r2SCAN+DMFT at 600 K with a fixed double counting, paramagnetic run on PdNi3Co4 in Amm2, double counting: fixed, bands: r2scan, kelvin: 600 finished: DMFT spectral gap in the paramagnetic state = 0.0 eV, largest long-lived local moment along one axis in paramagnetic DMFT = 1.05 Bohr magnetons, largest unscreened (instantaneous) local moment along one axis within DMFT = 1.68 Bohr magnetons
r2SCAN+rVV10 run on Ir2WTe6 in P21/m finished: formation enthalpy = -0.2 eV per atom
r2SCAN+U run on Ca3Fe4V6O24 in P-1 finished: calculated VBM–CBM gap = 2.7 eV
PBEsol+DMFT at 600 K with a fixed double counting, paramagnetic run on CoLi2 in R-3m finished: DMFT spectral gap in the paramagnetic state = 0.0 eV, DMFT mass renormalization = 2.51, Sommerfeld coefficient γ per formula unit from DMFT = 25.8 mJ/(mol K²), largest unscreened (instantaneous) local moment along one axis within DMFT = 1.58 Bohr magnetons, largest long-lived local moment along one axis in paramagnetic DMFT = 0.85 Bohr magnetons
r2SCAN+rVV10 run on IrSe2 in Pnnm finished: magnetic moment per atom = 0.0 Bohr magnetons per atom
DFT-r2SCAN run on AlRhCa in Cmcm finished: cell volume per atom = 20 Å³/atom
r2SCAN+rVV10 run on Fe2CuGeC2O4F12 in P-1 finished: stabilization energy of the most stable spin configuration found, collinear or not, relative to the trial's own configuration = 0.0 meV per magnetic atom, energy lowering due to spin noncollinearity with the structure frozen = 0.0 meV per magnetic atom, noncollinear stabilization energy relative to the most stable collinear configuration = 0.0 meV per magnetic atom, energy lowering from the most stable planar or collinear to a non-coplanar spin structure = 0.0 meV per magnetic atom, ΔE = E(FM) − E(lowest order, noncollinear included) = 114 meV per magnetic atom, net magnetization μ₀M with unconstrained spin directions = 0.04 T
r2SCAN+U+rVV10 run on FeRhO6S in P2/c finished: formation enthalpy = -1.3 eV per atom
r2SCAN+rVV10 run on Ni2La2Te5 in C2 finished: formation enthalpy = -1.0 eV per atom
r2SCAN+rVV10 run on AuGaHfO3 in P21/c finished: cell volume per atom = 13 Å³/atom
DFT-PBEsol run on Al2NbTi2 in Pmn21 finished: formation enthalpy = -0.3 eV per atom
r2SCAN+rVV10 run on HfAl2Se5 in C2/m finished: density = 4.97 g/cm³, formation energy ΔE_cp relative to the most competing phases = 43 meV per atom, atomisation energy per atom = 4.62 eV per atom
DFT-r2SCAN run on VTiAgO5 in Cc finished: cell volume per atom = 13 Å³/atom
DFT-r2SCAN run on Pt3V in Pm-3m, (110) face finished: E_surf = 2.3 J/m^2
DFT-r2SCAN run on MnN2 in Pa-3 finished: largest atomic magnetic moment = 2.92 Bohr magnetons, magnetization = 1.36 T, modulus of the electron spin polarization P(E_F) = 3 %, energy advantage of parallel spin alignment over the best alternative arrangement = 58 meV per magnetic atom
DFT-r2SCAN run on InTiCo2 in Pmma (remark: the magnetic order is undecided) finished: largest atomic magnetic moment = 1.81 Bohr magnetons, magnetization = 0.44 T, modulus of the electron spin polarization P(E_F) = 34 %, energy advantage of parallel spin alignment over the best alternative arrangement = 2 meV per magnetic atom
DFT-r2SCAN run on CrTe2 in Pa-3, (100) face finished: E_surf = 0.3 J/m^2
r2SCAN+U run on Ti3MgO4 in C2/m finished: formation enthalpy = -2.7 eV per atom
r2SCAN+rVV10 run on Zr2SiSe6 in P21/c finished: formation enthalpy = -1.2 eV per atom
PBEsol with spin-orbit coupling run on In2CaSb2 in R-3m finished: energy gap from the PBEsol functional with spin-orbit interaction = 0.00 eV
diffusion Monte Carlo on cohesion (with LDA's fixed nodes, against r2SCAN) run on CsCN in R3m finished: DMC correction to E_coh = 0.06 eV per atom
r2SCAN+U run on FeLi2F4 in I41/amd finished: cell volume per atom = 10 Å³/atom
DFT-r2SCAN run on AlMnBa2N3 in P21 finished: largest atomic magnetic moment = 3.55 Bohr magnetons, magnetization = 0.00 T, energy advantage of parallel spin alignment over the best alternative arrangement = -186 meV per magnetic atom
r2SCAN+rVV10 run on PtBeSe3 in P3m1 (remark: the magnetic order is undecided) finished: largest atomic magnetic moment = 0.13 Bohr magnetons, magnetization = 0.01 T, modulus of the electron spin polarization P(E_F) = 30 %